{"compound": "SrScCuTe3", "space_group": "P21/m, no. 11", "method": "PBEsol", "compression modulus [GPa]": 42}
{"compound": "Li2GeZrSe4", "space_group": "P2/m, no. 10", "method": "MACE-MPA-0 (machine-learned potential)", "compression modulus [GPa]": 42}
{"compound": "ordered CaPdAl2Si0.5Ge0.5", "space_group": "Amm2, no. 38", "method": "HSE06", "compression modulus [GPa]": 88}
{"compound": "Co3Al4", "space_group": "R3m, no. 160", "method": "SevenNet-l3i5 (machine-learned potential)", "compression modulus [GPa]": 145}
{"compound": "Ta2W4Mo", "space_group": "Cm", "method": "PET-OMat-S (machine-learned potential)", "compression modulus [GPa]": 258}
{"compound": "WPd3", "space_group": "Pmmn, no. 59", "method": "EAM (force field)", "compression modulus [GPa]": 180}
{"compound": "Co3CuAl", "space_group": "P2/m, no. 10", "method": "PET-OMat-S (machine-learned potential)", "compression modulus [GPa]": 155}
{"compound": "MgLaIrSi2", "space_group": "I-4m2, no. 119", "method": "MACE-MPA-0 (machine-learned potential)", "compression modulus [GPa]": 118}
{"compound": "Sc8As3Se4", "space_group": "C2/m", "method": "PET-OMat-S (machine-learned potential)", "compression modulus [GPa]": 76}
{"compound": "Sr2ScAgTe4", "space_group": "P2/m, no. 10", "method": "r²SCAN", "compression modulus [GPa]": 44}
{"compound": "Mo6CoRh", "space_group": "Pm-3, no. 200", "method": "r²SCAN", "compression modulus [GPa]": 268}
{"compound": "TiRh2Ge", "space_group": "I4/mmm, no. 139", "method": "PET-OMAD-S (machine-learned potential)", "compression modulus [GPa]": 204}
{"compound": "CaNbB4", "space_group": "P6/mmm, no. 191", "method": "SevenNet-l3i5 (machine-learned potential)", "compression modulus [GPa]": 204}
{"compound": "ZrPtZn", "space_group": "P-62m", "method": "PET-MAD-S 1.6 (machine-learned potential)", "compression modulus [GPa]": 151}
{"compound": "La5Cu4Zn", "space_group": "P4/mmm", "method": "PBEsol", "compression modulus [GPa]": 58}
{"compound": "Ni4PdAg3", "space_group": "Fmmm", "method": "EAM (force field)", "compression modulus [GPa]": 133}
{"compound": "NbV3Mo2Si4", "space_group": "Amm2, no. 38", "method": "PET-MAD-S 1.6 (machine-learned potential)", "compression modulus [GPa]": 178}
{"compound": "HfTaIr6", "space_group": "Fm-3m, no. 225", "method": "PBEsol", "compression modulus [GPa]": 336}
{"compound": "Ti3V2N4", "space_group": "C2/m, no. 12", "method": "PBEsol", "compression modulus [GPa]": 255}
{"compound": "CaIr2SiGe", "space_group": "I4mm, no. 107", "method": "PET-OMat-S (machine-learned potential)", "compression modulus [GPa]": 127}
{"compound": "ordered Mg0.5Cd0.5S", "space_group": "Cm, no. 8", "method": "SevenNet-0 (machine-learned potential)", "compression modulus [GPa]": 53}
{"compound": "ordered Ta0.5Nb0.5Rh3Co3Al", "space_group": "Imm2, no. 44", "method": "PBEsol", "compression modulus [GPa]": 252}
{"compound": "ordered HfTe1.5Se2.5", "space_group": "Pm, no. 6", "method": "r²SCAN", "compression modulus [GPa]": 36}
{"compound": "Ru3PtZn", "space_group": "C2/c, no. 15", "method": "PBEsol", "compression modulus [GPa]": 279}